DFT results

DFT-PBE run on Ba2BiSbS6 (C2/m), +4.5% uniaxial strain along [100] finished: strain energy E_s = 7.118 meV atom⁻¹, tension-positive uniaxial stress = 1.777 GPa
PET-MAD-S 1.6 (machine-learned potential) run on NbW2Mo3 (Cmm2), -3% biaxial strain in the (010) plane finished: strain energy E_s = 32.02 meV atom⁻¹, mean biaxial stress (tension positive) = -10.89 GPa
SevenNet-l3i5 (machine-learned potential) run on TaNb3O8 (Cmmm), +2% biaxial strain in the (001) plane finished: strain energy E_s = 9.142 meV atom⁻¹, mean biaxial stress (tension positive) = 6.040 GPa
DFT-PBE run on GeSi6C7 (I-4m2), -3% biaxial strain in the (100) plane finished: strain energy E_s = 33.86 meV atom⁻¹, mean biaxial stress (tension positive) = -17.32 GPa
PET-OMAD-S (machine-learned potential) run on Ga2AlPAs2 (I-4m2), -3.6% biaxial strain in the (100) plane, other dimensions held finished: strain energy E_s = 32.39 meV atom⁻¹, mean biaxial stress (tension positive) = -7.098 GPa
GFN1-xTB (tight binding) run on clausthalite (lead selenide), -1% biaxial strain in the (111) plane finished: strain energy E_s = 1.364 meV atom⁻¹, mean biaxial stress (tension positive) = -0.825 GPa
DFT-PBEsol run on YScTa2O8 (P2), +1.6% uniaxial strain along [010], other dimensions held finished: strain energy E_s = 1.430 meV atom⁻¹, tension-positive uniaxial stress = 2.870 GPa
PET-OMat-S (machine-learned potential) run on FeCoB2 (I-4m2), -0.5% uniaxial strain along [100] finished: strain energy E_s = 0.168 meV atom⁻¹, tension-positive uniaxial stress = -1.355 GPa
SevenNet-l3i5 (machine-learned potential) run on Li2TaNbO6 (C2), -0.5% biaxial strain in the (100) plane finished: strain energy E_s = 0.237 meV atom⁻¹, mean biaxial stress (tension positive) = -0.603 GPa
DFT-PBE run on Ba2SnTiO6 (Fm-3m), +2% biaxial strain in the (001) plane finished: strain energy E_s = 8.935 meV atom⁻¹, mean biaxial stress (tension positive) = 5.236 GPa
PET-OMat-S (machine-learned potential) run on Ga3AlAs3Sb (Cm), -1.6% uniaxial strain along [001] finished: strain energy E_s = 1.977 meV atom⁻¹, tension-positive uniaxial stress = -1.530 GPa
DFT-PBE run on Li2TiWO6 (R3), +1.2% uniaxial strain along [0001] finished: strain energy E_s = 0.858 meV atom⁻¹, tension-positive uniaxial stress = 2.290 GPa